Simulation summary

crystal & case & theory & N effective coordination number & mean N bond length [Å] \\
\hline
rocksalt-structured AlN with 4.17% of its cation sites taken by Be and 4.17% by Ge & zero stress, one Al$_{44}$Be$_2$Ge$_2$N$_{48}$ special quasirandom structure (SQS) & r2SCAN+rVV10 & 5.9 & 2.009 \\
rocksalt-structured GaN with 12.5% of its cation sites taken by Ca and 12.5% by Ge & zero stress, one Ga$_{36}$Ca$_6$Ge$_6$N$_{48}$ special quasirandom structure (SQS) & r2SCAN+rVV10 & 4.1 & 2.029 \\
Be-Si codoped zincblende AlN with 25% and 25% of the cations replaced, respectively & zero stress, one Al$_{24}$Be$_{12}$Si$_{12}$N$_{48}$ special quasirandom structure (SQS) & r2SCAN+rVV10 & 3.8 & 1.815 \\
layered hexagonal (held flat) GaN with Zn on 25% of the cation sites and Sn on 25% of the cation sites & stress-free, one quasi-random Ga24Zn12Sn12N48 cell & r2SCAN+rVV10 & 3.6 & 2.001 \\
Be-Si co-doped h-BN-like AlN (8.33% Be, 8.33% Si of cation sites), constrained to be planar & zero stress, one Al$_{40}$Be$_4$Si$_4$N$_{48}$ special quasirandom structure (SQS) & r2SCAN+rVV10 & 4.4 & 1.911 \\
wurtzite GaN with 8.33% Zn and 8.33% Hf on the cation sublattice & (0001) film, equibiaxial strain +2%, one SQS realization, cell contents Ga$_{40}$Zn$_4$Hf$_4$N$_{48}$ & r2SCAN+rVV10 & 4.0 & 1.980 \\
Ca-Si co-doped h-BN-like AlN (16.7% Ca, 16.7% Si of cation sites), constrained to be planar & pinned to the wurtzite polymorph's (0001) surface mesh, biaxial in-plane strain of +3%, cation disorder from a single Al$_{32}$Ca$_8$Si$_8$N$_{48}$ SQS & r2SCAN+rVV10 & 3.4 & 1.879 \\
rock salt GaN with Li on 8.33% of the cation sites and Hf on 16.7% of the cation sites & stress-free, one quasi-random Ga36Hf8Li4N48 cell & r2SCAN+rVV10 & 5.6 & 2.127 \\
layered hexagonal (held flat) AlN with Zn on 16.7% of the cation sites and Hf on 16.7% of the cation sites & clamped to the wurtzite phase's (0001) plane at -2% biaxial strain, one quasi-random Al32Zn8Hf8N48 cell & r2SCAN+rVV10 & 3.2 & 1.836 \\